hybrid DFT (HSE06) run on GaAl₂CrO₆ (space group R3, no. 146) finished: Heyd–Scuseria–Ernzerhof (HSE06) energy gap E_g = 5.46 eV
DFT (r2SCAN) run on Zr3Nb2GaAl3 (space group Cmcm) finished: E_f = -0.5 eV atom⁻¹
DFT (r2SCAN) run on Rh₄Pb₅ (space group Fmmm, no. 69) finished: magnetic moment = 0.0 μB per atom
hybrid DFT (HSE06) run on Rb₂HgBr₄ (space group Pbam, no. 55) finished: computed band-gap energy = 3.0 eV
r2SCAN+U run on CaCu₃Co₄O₁₂ (space group Im3̄, no. 204) finished: E_f = -1.2 eV atom⁻¹
hybrid DFT (HSE06) run on Cs₃AuO₃ (space group C2/m, no. 12) finished: computed band-gap energy = 3.1 eV
HSE06+D3 run on BaBeHBr3 (space group P21/c) finished: computed band-gap energy = 5.2 eV
DFT-LDA run on rock salt sodium fluoride (space group Fm3̄m, no. 225) finished: crystallographic density D_x = 3.06 g/cm³; vs experiment: density = 2.78 g/cm³ (villiaumite)
DFT (r2SCAN) run on Na₂C₂ (sodium carbide) (space group P2₁/c, no. 14) finished: magnetic moment = 0.0 μB per atom
PBE0 run on BaZnF₄ (barium zinc fluoride) (space group Cmc2₁, no. 36) finished: magnetic moment = 0.0 μB per atom
DFT (r2SCAN) run on KTl₂ (space group P6/mmm, no. 191) finished: E_f = -0.1 eV atom⁻¹
GW (G0W0@r2SCAN) run on Be₂(BH₄)F₃ (space group P2₁, no. 4), start: r²SCAN finished: computed band-gap energy = 10.7 eV
DFT (r2SCAN) run on K₃Cl₇ (space group C2/m, no. 12) finished: crystallographic density D_x = 1.87 g/cm³, decomposition energy (negative if stable) = 17 meV per atom, E_coh per atom = 2.55 eV atom⁻¹
hybrid DFT (HSE06) run on LiThRhPb (space group F4̄3m, no. 216) finished: computed band-gap energy = 1.1 eV
DFT (r2SCAN) run on NaMgBO₃ (space group C2/m, no. 12) finished: crystallographic density D_x = 2.97 g/cm³, E_coh per atom = 5.54 eV atom⁻¹
DFT (PBE) run on Cs2CuAlCl6 (space group C2) finished: magnetic moment = 0.0 μB per atom
r2SCAN+rVV10 run on Mg(BF₄)₂ (magnesium tetrafluoroborate) (space group C2/m, no. 12) finished: volume = 11 Å^3/atom
DFT (PBEsol) run on ScPt4Si (space group P4/mmm) finished: volume = 17 Å^3/atom
DFT (r2SCAN) run on PdZn₃ (space group I4/mmm, no. 139) finished: incompressibility = 132 GPa
DFT (r2SCAN) run on CoNi3Si2 (space group P-3m1) finished: magnetic moment = 0.0 μB per atom
hybrid DFT (HSE06) run on Cs₃ScSiS₅ (space group C2/m, no. 12) finished: computed band-gap energy = 3.3 eV
r2SCANh run on zinc blende beryllium oxide finished: computed band-gap energy = 8.7 eV; vs experiment: BeO (P63mc): band gap = 10.59 eV (ground-state structure, not zinc-blende)
DFT (PBE) run on B2 GdAg finished: shear modulus of elasticity = 26 GPa, Young's modulus E = 68 GPa
r2SCAN+rVV10 run on CaHg2Sb (space group Cmcm) finished: volume = 25 Å^3/atom
r2SCAN+U+rVV10 run on NiCrF₆ (space group R3̄, no. 148) finished: volume = 11 Å^3/atom
DFT (r2SCAN) run on Li₁₆Nb₂ON₈ (space group R3̄, no. 148) finished: computed band-gap energy = 4.0 eV
DFT (PBE) run on Sr₂Sn (space group Pnma, no. 62) finished: E_f = -0.6 eV atom⁻¹
r2SCAN linear response run on Ba₃TiTc₂O₉ (space group P4/mmm, no. 123) finished: magnon band width W_mag (linear-response method) = 246 meV, Curie-Weiss temperature from linear response = -999 K, linear-response magnon speed = 93.6 km s⁻¹
hybrid DFT (HSE06) run on LiCrS (space group F-43m) finished: E_f = -0.9 eV atom⁻¹
DFT (r2SCAN) run on La₂Ir₂Zn (space group C2/c, no. 15) finished: incompressibility = 99 GPa
DFT (r2SCAN) run on La₂SeS₂ (space group Pnma, no. 62) finished: volume = 27 Å^3/atom
r2SCAN+rVV10 run on NiSeO4 (space group Cmcm) finished: E_f = -0.9 eV atom⁻¹